Q: What does rev-vdW-DF2 give for SiGe3 (R3m) (+1.5% biaxial strain in the (0001) plane) (remark: doubtful: the gap is so narrow that the bands may be crossed or inverted)?
A: The calculated energy gap is 0.02 eV.

Q: What does MACE-MPA-0 (machine-learned potential) give for Fe6SiGe2 (P-62m) (remark: without LO-TO splitting)?
A: The maximum zone-center phonon frequency (no LO-TO splitting) is 329 cm-1.

Task: estimate the DFT-PBEsol result for rhombohedral B4N2PAs (#160) (+1.6% [11-20] uniaxial strain).
Answer: N(E) within ~0.2 eV of EF 0.038 states/eV per atom, strain energy 2.032 meV atom⁻¹ and uniaxial stress (tension positive) 4.571 GPa

Task: estimate the DSH result for monoclinic ordered CaZnSe0.5S1.5 (#5).
Answer: calculated direct gap Eg,dir 3.867 eV

Task: estimate the HISS+SOC result for cubic RuLuNaH6 (#216).
Answer: calculated energy gap 4.68 eV

Task: estimate the DFT-r2SCAN result for monoclinic ordered AgBTe0.5SSe0.5 (#5) ((001)-plane biaxial strain: +1.2%).
Answer: maximum first-shell bond length around sulfur 1.938 angstrom and relative change in the (001) interplanar spacing -1.085 %

Q: What does DFT-r2SCAN give for monoclinic Zn2Sr3P4 (#12)?
A: The a is 15.80 angstrom, the unit-cell edge length b is 4.205 angstrom, the lattice parameter c is 6.746 angstrom, the ρ is 4.165 g cm⁻³, the nearest-neighbor distance averaged over all atoms is 2.631 angstrom and the lattice parameter β (conventional cell) is 112.9 degrees.

Task: estimate the DFT-PBEsol result for orthorhombic Al2PSbO8 (#65).
Answer: heat of formation -2.27 eV/atom

Task: estimate the optPBE-vdW result for triclinic ordered Mg0.5Cd0.5Se0.75S0.25 (#1).
Answer: cell volume per atom 26.2 Å3/atom

Task: estimate the DFT-r2SCAN result for orthorhombic ordered RbKSe0.5S0.5 (#31) ((010)-plane biaxial strain: -0.5%).
Answer: a 5.065 angstrom, unit-cell edge length b 8.431 angstrom, lattice parameter c 9.586 angstrom, ρ 2.922 g cm⁻³, nearest-neighbor distance averaged over all atoms 3.261 angstrom and minimum first-shell distance around K 3.159 angstrom

Q: What does mBEEF give for L12 Pd3Pt?
A: The calculated energy gap is 0.00 eV.

Task: estimate the DFT-r2SCAN result for Y3CuAl3Ge2 (P-62m).
Answer: ρ 5.230 g cm⁻³, nearest-neighbor distance averaged over all atoms 2.724 angstrom, a 7.008 angstrom, lattice parameter c 4.154 angstrom and average distance from the Cu site to its 9 nearest neighbors 2.693 angstrom

Q: What does DFT-r2SCAN give for rock-salt InTe ((111)-plane biaxial strain: +1.2%) (remark: without LO-TO splitting)?
A: The maximum zone-center phonon frequency (no LO-TO splitting) is 80 cm-1.

Q: What does SCAN give for monoclinic ordered Sn0.1Si0.3Ge0.6 (#8) (remark: doubtful: it includes the strain energy of another functional's geometry)?
A: The mixing enthalpy with respect to Imm2 SnGe9 and Imm2 SnSi9 is 24.39 meV atom⁻¹.

Q: What does DFT-HSE06 give for trigonal ordered Sn0.6Ge0.4S2 (#164)?
A: The calculated direct gap Eg,dir is 1.634 eV.

Task: estimate the RPA@r2SCAN result for trigonal MoZr2HfN4 (#156).
Answer: heat of formation -1.29 eV/atom